DFT results

Compound  Case  Theory  Remark  NQCC of ¹¹⁵In [MHz]  net unpaired spin inside the atomic Voronoi polyhedron [electrons]
c-indium oxide  complex of a W-for-In substitution and an In monovacancy (WIn–VIn), charge +1, spin 1/2, on the In site with 6 O at a mean 2.18 Å and the In site with 6 O at a mean 2.19 Å, about C1 symmetry, nucleus: In with 6 O at 2.07 to 2.30 Å, 2.3 Å from the atom with the most spin  r²SCAN on HSE06 geometries  this charge is never the stable one  96.9  -0.006